First-principles data

| compound | space group | system | method | remark | result |
|---|---|---|---|---|---|
| monoclinic hafnium dioxide | - | defect pair of yttrium substituting for hafnium and calcium substituting for hafnium | DFT-r2SCAN | the host may rearrange around Ca_Hf–Y_Hf(0); the host may rearrange around Ca_Hf–Y_Hf(-1) | transition level above valence band (0/-1) 0.13 eV |
| Lu<sub>4</sub>Hf<sub>3</sub>O<sub>12</sub> | P-1 | niobium substituting for hafnium, site 1a at 0 0 0 | DFT-HSE06 | - | transition level above valence band (+1/0) 3.88 eV; transition level below conduction band (+1/0) 2.32 eV; transition level above valence band (0/-1) 4.93 eV; transition level below conduction band (0/-1) 1.27 eV; transition level above valence band (-1/-3) 5.54 eV; transition level below conduction band (-1/-3) 0.66 eV |
| ordered AgAlSe<sub>1.5</sub>S<sub>0.5</sub> | C2 | vacant aluminum site | r2SCAN with HSE06 band edges | - | transition level above valence band (-2/-3) 1.79 eV; transition level below conduction band (-2/-3) 0.71 eV |
| YBi(PO<sub>4</sub>)<sub>2</sub> | I-4m2 | chlorine substituting for oxygen, site 8i at 0.32 0 0.1 | DFT-HSE06 | - | transition level above valence band (+1/-1) 3.85 eV; transition level below conduction band (+1/-1) 2.39 eV |
| ordered ZnTe<sub>0.8</sub>S<sub>0.2</sub> | Imm2 | interstitial sulfur | r2SCAN+rVV10 with HSE06 band edges | further charges may be stable | transition level above valence band (0/-2) 1.70 eV; transition level below conduction band (0/-2) 0.27 eV |
| Zn<sub>3</sub>SeS<sub>2</sub> | Cc | nitrogen substituting for selenium | r2SCAN with HSE06 band edges | - | transition level above valence band (0/-1) 0.10 eV; transition level below conduction band (0/-1) 2.89 eV |
| 4H-SiC | P63mc | interstitial Ar | DD-RSH-CAM | - | transition level above valence band (+2/+1) 1.58 eV; transition level below conduction band (+2/+1) 1.78 eV; transition level above valence band (+1/0) 1.80 eV; transition level below conduction band (+1/0) 1.56 eV |
| tetragonal scheelite lutetium niobate | - | interstitial hydrogen | DFT-HSE06 | further charges may be stable | transition level above valence band (+1/-1) 4.15 eV; transition level below conduction band (+1/-1) 1.20 eV |